First-principles data

At the DFT-PBEsol level, tetragonal CsZn4P2As (space group P4/mmm, tetragonal) shows a Hill shear modulus of 25.62 GPa, a Hill-averaged Young's modulus of 63.67 GPa, an elastic stiffness c11 of 103.9 GPa, an elastic stiffness c12 of 15.62 GPa, an elastic stiffness c13 of 21.34 GPa and an elastic stiffness c33 of 57.55 GPa.

According to PET-MAD-S 1.6+D3(BJ) (machine-learned potential), trigonal K2AgF3 (space group P-3m1, trigonal) has a Hill shear modulus of 11.54 GPa, a Hill-averaged Young's modulus of 32.01 GPa, an elastic stiffness c11 of 64.93 GPa, an elastic stiffness c12 of 38.99 GPa, an elastic stiffness c13 of 40.56 GPa and an elastic stiffness c33 of 56.35 GPa.

According to DFT (LDA), SiAs (space group R3m) has a Hill shear modulus of 27.72 GPa, a Hill-averaged Young's modulus of 67.20 GPa, an elastic stiffness c11 of 148.8 GPa, an elastic stiffness c12 of 35.43 GPa and an elastic stiffness c13 of 15.83 GPa.

According to MACE-MPA-0 (machine-learned potential), Lu4AuCu2Ga (space group R-3m) has a Hill shear modulus of 43.00 GPa, a Hill-averaged Young's modulus of 109.2 GPa, an elastic stiffness c11 of 136.2 GPa, an elastic stiffness c12 of 49.89 GPa, an elastic stiffness c13 of 48.00 GPa and an elastic stiffness c33 of 145.7 GPa.

At the DFT-PBEsol level, cubic LiTiRhGe (space group F-43m, cubic) shows a Hill shear modulus of 78.03 GPa, a Hill-averaged Young's modulus of 200.8 GPa, an elastic stiffness c11 of 212.8 GPa, an elastic stiffness c12 of 128.7 GPa and an elastic stiffness c44 of 117.9 GPa.

At the PET-MAD-S 1.6 (machine-learned potential) level, tetragonal BeCuSn2As4 (space group I-4, tetragonal) shows a Hill shear modulus of 29.63 GPa, a Hill-averaged Young's modulus of 77.13 GPa, an elastic stiffness c11 of 87.27 GPa, an elastic stiffness c12 of 51.34 GPa, an elastic stiffness c13 of 52.97 GPa and an elastic stiffness c33 of 94.56 GPa.

At the PET-OMat-S (machine-learned potential) level, tetragonal Pt2Ag (space group I4/mmm, tetragonal) shows a Hill shear modulus of 52.26 GPa, a Hill-averaged Young's modulus of 142.6 GPa, an elastic stiffness c11 of 297.6 GPa, an elastic stiffness c12 of 100.1 GPa, an elastic stiffness c13 of 144.8 GPa and an elastic stiffness c33 of 211.9 GPa.

According to PET-OMAD-S (machine-learned potential), Ca3Au2AgAl3 (space group P-62m) has a Hill shear modulus of 29.36 GPa, a Hill-averaged Young's modulus of 76.64 GPa, an elastic stiffness c11 of 98.08 GPa, an elastic stiffness c12 of 42.96 GPa, an elastic stiffness c13 of 52.65 GPa and an elastic stiffness c33 of 98.50 GPa.

According to MACE-MPA-0 (machine-learned potential), Pt5Cu3 (space group Cmmm) has a Hill shear modulus of 68.39 GPa, a Hill-averaged Young's modulus of 184.1 GPa, a Poisson's ratio νH in the Hill approximation of 0.346, a polycrystalline longitudinal sound velocity of 4.141 km s⁻¹, a vt (polycrystal) of 2.011 km s⁻¹ and a Debye temperature (elastic) of 277.1 K.

According to DFT-PBEsol, trigonal Li3AgLu4Se8 (space group P-3m1, trigonal) has a Hill shear modulus of 29.19 GPa, a Hill-averaged Young's modulus of 73.66 GPa, an elastic stiffness c11 of 106.2 GPa, an elastic stiffness c12 of 35.74 GPa and an elastic stiffness c13 of 22.68 GPa.

At the PET-OMat-S (machine-learned potential) level, filled β-cristobalite-type CsTaN2 (space group Fd-3m, cubic) shows a Hill shear modulus of 29.92 GPa, a Hill-averaged Young's modulus of 81.77 GPa, an elastic stiffness c11 of 127.8 GPa, an elastic stiffness c12 of 89.25 GPa, an elastic stiffness c44 of 40.16 GPa and a Poisson's ratio νH in the Hill approximation of 0.366.

According to DFT (r2SCAN), trigonal Mg2ZnSb2 (space group P3m1, trigonal) has a Hill shear modulus of 21.22 GPa, a Hill-averaged Young's modulus of 55.69 GPa, an elastic stiffness c11 of 92.31 GPa, an elastic stiffness c12 of 37.80 GPa and an elastic stiffness c13 of 24.62 GPa.

At the PET-OMat-S (machine-learned potential) level, tetragonal Ti6In2N (space group P4/mmm, tetragonal) shows a Hill shear modulus of 47.28 GPa, a Hill-averaged Young's modulus of 125.5 GPa, an elastic stiffness c11 of 173.9 GPa, an elastic stiffness c12 of 106.1 GPa, an elastic stiffness c13 of 98.15 GPa and an elastic stiffness c33 of 142.2 GPa.

At the vdW-DF-cx level, monoclinic Sn2CdO2I2 (space group C2/m, monoclinic) shows a Hill shear modulus of 17.98 GPa, a Hill-averaged Young's modulus of 46.16 GPa and a Poisson's ratio νH in the Hill approximation of 0.284.

At the MACE-MPA-0 (machine-learned potential) level, rhombohedral Fe4CoIn2 (space group R-3m, rhombohedral) shows a Hill shear modulus of 52.25 GPa, a Hill-averaged Young's modulus of 139.0 GPa, an elastic stiffness c11 of 233.5 GPa, an elastic stiffness c12 of 101.3 GPa, an elastic stiffness c13 of 82.56 GPa and an elastic stiffness c33 of 229.9 GPa.

At the DFT (r2SCAN) level, monoclinic La3AgO6 (space group P2/m, monoclinic) (lattice parameters set to La3CuO6 values) shows a Hill shear modulus of 56.25 GPa, a Hill-averaged Young's modulus of 149.4 GPa, a Poisson's ratio νH in the Hill approximation of 0.328, a polycrystalline longitudinal sound velocity of 5.625 km s⁻¹ and a vt (polycrystal) of 2.846 km s⁻¹.

At the DFT (r2SCAN) level, CdHgSe2 (space group R3m) shows a Hill shear modulus of 14.30 GPa, a Hill-averaged Young's modulus of 39.24 GPa, an elastic stiffness c11 of 75.47 GPa, an elastic stiffness c12 of 41.70 GPa, an elastic stiffness c13 of 36.64 GPa and an elastic stiffness c33 of 79.47 GPa.

At the PET-OMat-S (machine-learned potential) level, In3Ag2Co2Sb3 (space group P3m1) shows a Hill shear modulus of 22.96 GPa, a Hill-averaged Young's modulus of 61.62 GPa, an elastic stiffness c11 of 95.86 GPa, an elastic stiffness c12 of 54.58 GPa, an elastic stiffness c13 of 50.69 GPa and an elastic stiffness c33 of 82.64 GPa.

According to MACE-MPA-0 (machine-learned potential), DyPdAl2 (space group Cmcm) has a Hill shear modulus of 44.03 GPa, a Hill-averaged Young's modulus of 113.5 GPa, a Poisson's ratio νH in the Hill approximation of 0.289, a polycrystalline longitudinal sound velocity of 4.612 km s⁻¹, a vt (polycrystal) of 2.512 km s⁻¹ and a Debye temperature (elastic) of 311.5 K.

At the PET-OMat-S (machine-learned potential) level, Zr3VGa2C2 (space group P-3m1) shows a Hill shear modulus of 81.11 GPa, a Hill-averaged Young's modulus of 199.7 GPa, an elastic stiffness c11 of 232.2 GPa, an elastic stiffness c12 of 73.72 GPa, an elastic stiffness c13 of 71.24 GPa and an elastic stiffness c33 of 218.0 GPa.

According to SevenNet-0 (machine-learned potential), LuNi4Ga2Al (space group R-3m) has a Hill shear modulus of 24.67 GPa, a Hill-averaged Young's modulus of 68.94 GPa, an elastic stiffness c11 of 197.0 GPa, an elastic stiffness c12 of 119.5 GPa, an elastic stiffness c13 of 86.99 GPa and an elastic stiffness c33 of 107.2 GPa.

According to PET-OMat-S (machine-learned potential), tetragonal TiCoNi2Ge2 (space group P4mm, tetragonal) (lattice parameters set to TiPdNi2Ge2 values) has a Hill shear modulus of 34.32 GPa, a Hill-averaged Young's modulus of 93.78 GPa, an elastic stiffness c11 of 142.3 GPa, an elastic stiffness c12 of 103.3 GPa, an elastic stiffness c13 of 94.31 GPa and an elastic stiffness c33 of 190.9 GPa.

According to DFT-PBEsol, hexagonal CaLiBi (space group P6_3/mmc, hexagonal) has a Hill shear modulus of 28.08 GPa, a Hill-averaged Young's modulus of 66.43 GPa, an elastic stiffness c11 of 83.56 GPa, an elastic stiffness c12 of 17.50 GPa, an elastic stiffness c13 of 20.02 GPa and an elastic stiffness c33 of 44.29 GPa.

According to PET-MAD-S 1.6 (machine-learned potential), rhombohedral ordered In0.875Ga0.125As0.625Sb0.375 (space group R3m, rhombohedral) has a Hill shear modulus of 23.87 GPa, a Hill-averaged Young's modulus of 61.91 GPa, an elastic stiffness c11 of 86.77 GPa, an elastic stiffness c12 of 34.77 GPa, an elastic stiffness c13 of 29.08 GPa and an elastic stiffness c33 of 97.43 GPa.